crystal & symmetry & case & theory & ionization energy [eV] \\
\hline
SnBrCl & Pnma & (001) surface, ending in Br over Sn, from the bulk band edges & r2SCAN+rVV10 & 6.8 \\
Ag2In2Se3S & C2, no. 5 & (20-1) surface, terminated by Se over In, Se and In, from the bulk band edges & HSE06 hybrid DFT & 6.1 \\